Calculated properties

Formula, Space group, System, Functional, Remark, Result
w-aluminum nitride, -, "Hf_Al-Nᵢ pair, charge 0, atom: N with 1 N at 1.49 Å, 2 Al at 1.78 to 1.90 Å and 1 Hf at 2.06 Å, part of the defect", r2SCAN, -, QTAIM atomic charge of N in the ground state -1.44 e; Δq_Bader(N) relative to the pristine bulk 0.96 e
boron nitride, "F4̄3m, #216", "Be_B-C_B pair, in the q = 0 charge state", r2SCAN, -, Bader charge of one N atom 0.9 Å from the defect center -1.80 e; mean QTAIM charge q(N) of 2 atoms 2.0 Å from the centre of the defect -1.77 e; mean QTAIM charge q(N) of 2 atoms 2.1 Å from the centre of the defect -2.25 e; mean QTAIM charge q(B) of 4 atoms 2.2 Å from the centre of the defect 2.20 e; Bader charge of one N atom 2.7 Å from the defect center -1.76 e; Bader charge of one N atom 2.8 Å from the defect center -2.25 e
bare Cu(100), -, "N atom (bonded to 2 C and Si, and to Cu of the surface; one of 2 alike) of intact adsorbed SiMe2(NMe2)2, coverage 0.99 per nm²", r2SCAN on r2SCAN+rVV10 geometries, the hole is probably overscreened in this small cell, "Bader charge on core-ionised N, counting the hole's positive charge -1.31 e; core-hole-induced increase in the adsorbate's Bader electron count (overestimates CT) 0.40"
"NH₂- and NH-covered beta-phase Si₃N₄(0001) (6.0 and 6.0 per nm², respectively)", -, "N atom (in a molecule with no bond to the surface; bonded to C and Mo; one of 2 alike) of intact adsorbed Mo(NtBu)2(NMe2)2, adsorbate coverage of 0.67 per nm²", r2SCAN on r2SCAN+rVV10 geometries, -, "Q_Bader of N (ground state) -1.19 e; Bader charge on core-ionised N, counting the hole's positive charge -1.10 e; core-hole-induced increase in the adsorbate's Bader electron count (overestimates CT) 0.06; full span of initial-state N 1s XPS shifts within the set of like atoms (highest − lowest) 0.27 eV"